First-principles data

sapphire (Al2O3), Rh_Al, charge -1, spin 1/2, about C1 symmetry, nucleus: O with 3 Al at 1.82 to 1.99 Å and 1 Rh at 2.07 Å, 2.07 Å from the atom with the most spin by DD-PBE0 on HSE06 geometries → isotropic ¹⁷O hyperfine coupling a -14.3 MHz, axial ¹⁷O hyperfine coupling b (A∥ = a + 2b) -2.48 MHz, quadrupole coupling eQVzz/h of ¹⁷O 2.73 MHz, net spin on the atom (in its Voronoi cell) 0.009 electrons
monoclinic HfO2, W_Hf–Mg_Hf pair, charge +1, spin 1/2, about C1 symmetry, nucleus: O with 3 Hf at 2.04 to 2.18 Å, 2.75 Å from the atom with the most spin by DD-PBE0 on HSE06 geometries (remark: this charge is never the stable one) → isotropic ¹⁷O hyperfine coupling a -8.26 MHz, axial ¹⁷O hyperfine coupling b (A∥ = a + 2b) -7.31 MHz, quadrupole coupling eQVzz/h of ¹⁷O 1.23 MHz, net spin on the atom (in its Voronoi cell) 0.041 electrons
A-La2O3, V_O–Y_La pair, charge -1, spin 1/2, on the O site with 6 La at a mean 2.73 Å, about C1 symmetry, nucleus: O with 1 Y at 2.29 Å and 3 La at 2.31 to 2.35 Å, 4.56 Å from the atom with the most spin by PBEsol on HSE06 geometries (remark: this charge is never the stable one; the defect's images may have set the spin's place) → isotropic ¹⁷O hyperfine coupling a -0.40 MHz, axial ¹⁷O hyperfine coupling b (A∥ = a + 2b) -2.72 MHz, quadrupole coupling eQVzz/h of ¹⁷O 0.79 MHz, net spin on the atom (in its Voronoi cell) 0.052 electrons
B4 ZnO, Os_Zn, charge +3, spin 1/2, about Cs symmetry, nucleus: O with 1 Os at 2.02 Å and 3 Zn at 2.06 to 2.08 Å, 2.02 Å from the atom with the most spin by PBEsol on HSE06 geometries → isotropic ¹⁷O hyperfine coupling a -2.37 MHz, axial ¹⁷O hyperfine coupling b (A∥ = a + 2b) -9.51 MHz, quadrupole coupling eQVzz/h of ¹⁷O -3.32 MHz, net spin on the atom (in its Voronoi cell) 0.063 electrons
h-BN [P63/mmc], Mg on B's site next to O on N's site, at the measured lattice, charge +1, spin 1/2, about Cs symmetry, nucleus: O with 2 B at 1.41 Å and 1 Mg at 1.95 Å, part of the defect, 2.78 Å from the atom with the most spin by r2SCAN on HSE06 geometries (remark: in a test radical the isotropic part was over 25% off the all-electron value) → isotropic ¹⁷O hyperfine coupling a 4.00 MHz, axial ¹⁷O hyperfine coupling b (A∥ = a + 2b) 0.28 MHz
ordered Hf0.5Zr0.5O2 [Pc], Y_Zr–Ti_Hf pair, polar orthorhombic phase, Hf and Zr in alternate (001) planes, charge 0, spin 1/2, about C1 symmetry, nucleus: O with 2 Hf at 2.07 to 2.12 Å, 1 Zr at 2.21 Å and 1 Y at 3.02 Å, 2.78 Å from the atom with the most spin by DD-PBE0 on HSE06 geometries (remark: a lower, rearranged state exists) → isotropic ¹⁷O hyperfine coupling a -4.58 MHz, axial ¹⁷O hyperfine coupling b (A∥ = a + 2b) -4.80 MHz, quadrupole coupling eQVzz/h of ¹⁷O 0.90 MHz, net spin on the atom (in its Voronoi cell) 0.027 electrons
hafnon (HfSiO4), Y_Hf–Ti_Hf pair, charge 0, spin 1/2, about C1 symmetry, nucleus: O with 1 Si at 1.67 Å, 1 Ti at 2.04 Å and 1 Hf at 2.69 Å, 2.21 Å from the atom with the most spin by r2SCAN on HSE06 geometries (remark: in a test radical the isotropic part was over 25% off the all-electron value) → isotropic ¹⁷O hyperfine coupling a -79.0 MHz, axial ¹⁷O hyperfine coupling b (A∥ = a + 2b) -64.7 MHz
bixbyite In2O3, Zn_In–N_O pair, charge -1, spin 1/2, on the In site with 6 O at a mean 2.19 Å, about C1 symmetry, nucleus: O with 1 Zn at 2.07 Å and 3 In at 2.18 to 2.24 Å, 2.92 Å from the atom with the most spin by r2SCAN on HSE06 geometries (remark: in a test radical the isotropic part was over 25% off the all-electron value) → isotropic ¹⁷O hyperfine coupling a -11.2 MHz, axial ¹⁷O hyperfine coupling b (A∥ = a + 2b) -5.51 MHz